Simulation summary

crystal	case	functional	remark	result
vacant O site near the boundary between non-crystalline SiO₂ and non-crystalline InGaZnO₄	6.3 Å into the amorphous InGaZnO4 from interface 2	HISS	one site in one model; one charge is only metastable; the glass itself may hold the carrier; an unsure charge correction; a lower structure may be missing; the same calculation in HSE06 missed its lab check	(+2/0) charge transition level above the VBM of amorphous InGaZnO₄ 3.78 eV
single oxygen vacancy with an added SH unit near the amorphous Al₂O₃/amorphous InGaZnO₄ heterointerface	0.2 Å into the amorphous InGaZnO4 from interface 1	HISS	one site in one model; the passivant doesn't stay bonded at the defect; the same calculation in HSE06 missed its lab check	(+4/+3) charge transition level above the VBM of amorphous InGaZnO₄ 1.18 eV; (+3/+1) charge transition level above the VBM of amorphous InGaZnO₄ 2.46 eV
hydrogen interstitial near the heterointerface of an amorphous HfO₂ film on amorphous InGaZnO₄	1.0 Å into the amorphous InGaZnO4 from interface 2, bonded to 1 O at charge +1, bonded to 1 Hf + 2 Zn at charge -1	TASK	one site in one model; one charge is only metastable; the same calculation in HSE06 missed its lab check	(+1/-1) charge transition level above the VBM of amorphous InGaZnO₄ 3.40 eV